First-principles data

BeSnAsP [Cc]; HSE; theoretical least direct gap: 1.55 eV; theoretical band gap with spin-orbit coupling: 1.33 eV
Sc2Si2W [P4/mbm]; r²SCAN; shear modulus: 102 GPa; Young's modulus: 246 GPa
B18Hg2Mg10O39 [P3m1]; r²SCAN; volume: 9.3 Å³ per atom
Cd2Cu4MnTi6 [I4/mmm]; r²SCAN (remark: the magnetic order is undecided); net moment: 0.14 μB per atom